At the DFT (PBEsol) level, Sr<sub>3</sub>HfTi<sub>2</sub>O<sub>9</sub> in Cmmm (under biaxial strain of -2% in the (001) plane) (remark: doubtful: the result may have an error that comes from the set-up or the analysis) shows a conduction-band effective mass of 0.61 m0.

According to DFT (PBEsol), Ni4TiGeO8 in F-43m (+2.25% biaxial strain in the (111) plane, other dimensions held) has a mean nearest-neighbor separation of 1.901 Å, a minimum distance from Ge to its nearest neighbors of 1.822 Å and a longest Ge bond length in the first coordination shell of 1.827 Å.

According to DFT (PBEsol), RbLaSn<sub>2</sub>O<sub>6</sub> in P4/mmm has an E<sub>form</sub> of -2.2 eV/atom.

According to r2SCAN meta-GGA, Co2TiAl4 in Cm has a ⟨d<sub>NN</sub>⟩ (Ti site, 14-fold coordination) of 2.822 Å.

At the DFT (PBE) level, Pd<sub>3</sub>Zn<sub>3</sub>SnGe in Pm shows a computed energy band gap of 0.0 eV.

At the PBEsol0 level, Cs2GeCl3I3 in R3m (on the lattice of Cs2SnCl3I3) shows a computed lowest direct band-gap energy E<sub>dir</sub> of 1.956 eV.

At the DFT (PBEsol) level, TiTaWAl<sub>9</sub> in Fmm2 (remark: doubtful: it includes the strain energy of another functional's geometry) shows an E<sub>form</sub> of -0.3 eV/atom.

According to DFT (PBEsol), Ga<sub>2</sub>AlInAsBi<sub>3</sub> in Cm has a minimum distance from Al to its nearest neighbors of 2.567 Å and a longest Al bond length in the first coordination shell of 2.836 Å.

At the MACE-MPA-0 (machine-learned potential) level, Ni<sub>8</sub>GeSi<sub>7</sub> in Pm shows a Voigt–Reuss–Hill shear modulus of 72.30 GPa and a Young's modulus E in the Hill approximation of 188.7 GPa.

According to PBE+D3(BJ), hexagonal sodium antimonide in P6<sub>3</sub>/mmc (under biaxial strain of -0.75% in the (0001) plane) has a strain energy of 0.643 meV atom⁻¹ and an avg. in-plane stress (+ = tension) of -0.501 GPa.

According to r²SCAN+rVV10, In<sub>2</sub>Ga<sub>2</sub>SeTe<sub>3</sub> in Fmm2 (under biaxial strain of -1.5% in the (100) plane) (remark: doubtful: the gap is so narrow that the bands may be inverted) has a direction-averaged hole mass m<sub>h</sub> (harmonic mean) of 0.298 m0.

According to DFT (PBE), Cs<sub>4</sub>HgCdTe<sub>2</sub> in R-3m ((0001) in-plane biaxial strain of +2%, no out-of-plane cell relaxation) has a mean nearest-neighbor separation of 3.948 Å, a minimum distance from Hg to its nearest neighbors of 3.945 Å and a longest Hg bond length in the first coordination shell of 4.021 Å.

According to r²SCAN+rVV10, hexagonal W2TaMoP4 in P-6m2 (remark: doubtful: it includes the strain energy of another functional's geometry) has an E<sub>form</sub> of -0.6 eV/atom.

According to DFT (PBEsol), GaAl<sub>3</sub>B<sub>2</sub>N<sub>6</sub> in P3m1 has a computed lowest direct band-gap energy E<sub>dir</sub> of 3.520 eV.

At the GFN1-xTB (tight binding) level, NiAs-type aluminum phosphide in P6<sub>3</sub>/mmc ((0001) in-plane biaxial strain of +1%, no out-of-plane cell relaxation) shows a lowest q = 0 optical phonon frequency ν<sub>opt</sub> (minus sign if imaginary) of 132.8 1/cm.

At the DFT (PBE) level, PrCoInSn<sub>3</sub> in Cmmm shows a unit cell dimension a of 4.466 Å, a cell parameter along the b axis of 29.65 Å and a lattice constant c of 4.442 Å.